Crystal, Symmetry, Functional, Computed band gap [eV]
ZnPO3F, P-1, HSE06, 6.18
RbK3(NO3)4, R32, r²SCAN, 3.63
Sr8MgMn6O20, P1, HSE06, 2.82
AgCuCr2O4, P-6m2, HSE06, 2.71
Al2Ni2Se5, P-3m1, HSE06, 1.75
TaSr2O3N, Cmcm, HSE06, 2.00
C32H36Al2Cl2CrN2S2, P-1, HSE06, 3.77
Ag3O6Se, Cmc21, HSE06, 0.00
GaCoTeO6, C2/c, r2SCAN+U, 1.09
HgAg2SeBr2, Cmc21, r2SCAN+rVV10, 1.36
Pu3SrBr8, R-3m, HSE06, 1.12
Bi2Sr6PS, P21/c, HSE06, 0.00